DFT results

[SCAN] AuIn4 in Ccce: computed band gap = 0.00 eV
[DFT-LDA] GaBNP in P3m1: computed band gap = 0.59 eV